Calculated properties

La2GeS5 (P21/c) by r²SCAN => electrons per atom (filled shells, La 5d) 1.7, electrons per atom (filled shells, La 4f) 0.2, band centre from the valence band top (filled shells, La 4f) -1.28 eV, electrons per atom (filled shells, Ge 4s) 1.2, band centre from the valence band top (filled shells, Ge 4s) -9.92 eV, electrons per atom (filled shells, Ge 4p) 2.2
tetragonal Ba2NiF6 (I4/mmm, tetragonal) by r²SCAN+U => electrons per atom (filled shells, Ba 5p) 5.9, band centre from the valence band top (filled shells, Ba 5p) -9.39 eV, electrons per atom (filled shells, Ni 3d) 8.2, band centre from the valence band top (filled shells, Ni 3d) -1.57 eV, electrons per atom (filled shells, F 2p) 5.8, band centre from the valence band top (filled shells, F 2p) -2.21 eV
triclinic SrZnV(PO4)2 (P-1, triclinic) by r²SCAN+U => electrons per atom (filled shells, O 2p) 5.1, band centre from the valence band top (filled shells, O 2p) -5.53 eV
monoclinic C17H18Br2N2O (C2/c, monoclinic) by r²SCAN+rVV10 => electrons per atom (filled shells, C 2p) 2.8, band centre from the valence band top (filled shells, C 2p) -5.48 eV, electrons per atom (filled shells, H 1s) 0.7, band centre from the valence band top (filled shells, H 1s) -5.83 eV, electrons per atom (filled shells, O 2p) 4.6, band centre from the valence band top (filled shells, O 2p) -3.61 eV
orthorhombic Zr3TaRu4 (Pmmm, orthorhombic) by r²SCAN => electrons per atom (filled shells, Zr 4d) 2.9, band centre from the Fermi level (filled shells, Zr 4d) -3.26 eV, electrons per atom (filled shells, Ta 5d) 3.7, band centre from the Fermi level (filled shells, Ta 5d) -3.55 eV, electrons per atom (filled shells, Ru 4d) 7.4, band centre from the Fermi level (filled shells, Ru 4d) -3.21 eV
monoclinic Na2CoPdO4 (P2/m, monoclinic) by r²SCAN+U => electrons per atom (filled shells, Co 3d) 7.1, band centre from the valence band top (filled shells, Co 3d) -3.30 eV, electrons per atom (filled shells, Pd 4d) 8.2, band centre from the valence band top (filled shells, Pd 4d) -3.84 eV, electrons per atom (filled shells, O 2p) 5.0, band centre from the valence band top (filled shells, O 2p) -4.13 eV
orthorhombic VPd6Cu5 (Cmmm, orthorhombic) by r²SCAN => electrons per atom (filled shells, V 3d) 3.7, band centre from the Fermi level (filled shells, V 3d) -2.41 eV, electrons per atom (filled shells, Pd 4d) 9.4, band centre from the Fermi level (filled shells, Pd 4d) -3.03 eV, electrons per atom (filled shells, Cu 3d) 9.8, band centre from the Fermi level (filled shells, Cu 3d) -2.32 eV
Cu2SiSe3 (Imm2) by r²SCAN => electrons per atom (filled shells, Cu 3d) 9.8, band centre from the Fermi level (filled shells, Cu 3d) -2.27 eV, electrons per atom (filled shells, Si 3p) 2.3, electrons per atom (filled shells, Se 4p) 4.6, band centre from the Fermi level (filled shells, Se 4p) -4.37 eV
LaIr2GaP (P4/nmm) by r²SCAN => electrons per atom (filled shells, Ga 4s) 1.1, band centre from the Fermi level (filled shells, Ga 4s) -6.87 eV, electrons per atom (filled shells, Ga 4p) 2.1, band centre from the Fermi level (filled shells, Ga 4p) -3.54 eV, electrons per atom (filled shells, P 3p) 3.4, band centre from the Fermi level (filled shells, P 3p) -5.60 eV
cubic RhIrZnGe (F-43m, cubic) by r²SCAN => electrons per atom (filled shells, Rh 4d) 8.5, band centre from the Fermi level (filled shells, Rh 4d) -3.30 eV, electrons per atom (filled shells, Ir 5d) 8.3, band centre from the Fermi level (filled shells, Ir 5d) -3.56 eV, electrons per atom (filled shells, Zn 3d) 10, band centre from the Fermi level (filled shells, Zn 3d) -7.95 eV
orthorhombic RaLaZnAmO5 (Fmmm, orthorhombic) by r²SCAN => electrons per atom (filled shells, La 5d) 1.2, band centre from the valence band top (filled shells, La 5d) -3.71 eV, electrons per atom (filled shells, La 4f) 0.2, band centre from the valence band top (filled shells, La 4f) -2.77 eV, electrons per atom (filled shells, Zn 3d) 9.9, band centre from the valence band top (filled shells, Zn 3d) -6.39 eV
tetragonal Pd5ZnAs (P4/mmm, tetragonal) by r²SCAN => electrons per atom (filled shells, As 4p) 3.4, band centre from the Fermi level (filled shells, As 4p) -4.73 eV
orthorhombic Mg8IrZn2 (Imm2, orthorhombic) by r²SCAN => electrons per atom (filled shells, Ir 5d) 8.8, band centre from the Fermi level (filled shells, Ir 5d) -2.20 eV, electrons per atom (filled shells, Zn 3d) 10, band centre from the Fermi level (filled shells, Zn 3d) -7.54 eV
tetragonal TiMo2Ga2 (P4/mbm, tetragonal) by r²SCAN => electrons per atom (filled shells, Ti 3d) 2.7, band centre from the Fermi level (filled shells, Ti 3d) -1.84 eV, electrons per atom (filled shells, Mo 4d) 5.5, band centre from the Fermi level (filled shells, Mo 4d) -2.28 eV, electrons per atom (filled shells, Ga 4s) 1.0, band centre from the Fermi level (filled shells, Ga 4s) -7.58 eV
Hf5ZrCo6 (Immm) by r²SCAN => electrons per atom (filled shells, Hf 5d) 3.2, band centre from the Fermi level (filled shells, Hf 5d) -2.61 eV, electrons per atom (filled shells, Zr 4d) 3.2, band centre from the Fermi level (filled shells, Zr 4d) -2.55 eV, electrons per atom (filled shells, Co 3d) 7.7, band centre from the Fermi level (filled shells, Co 3d) -2.51 eV
hexagonal Sc3CuIn3Si2 (P-62m, hexagonal) by r²SCAN => electrons per atom (filled shells, In 5p) 2.4, band centre from the Fermi level (filled shells, In 5p) -3.85 eV, electrons per atom (filled shells, Si 3p) 3.2, band centre from the Fermi level (filled shells, Si 3p) -3.24 eV